Simulation summary

crystal	symmetry	method	result
CsGa₃	I-4m2	r²SCAN	Cs root mean square displacement (1D RMSD) at 298 K 0.124 Å; Ga root mean square displacement (1D RMSD) at 298 K 0.107 Å
potassium pentazolate	Pnma	r²SCAN	K root mean square displacement (1D RMSD) at 298 K 0.166 Å; N root mean square displacement (1D RMSD) at 298 K 0.188 Å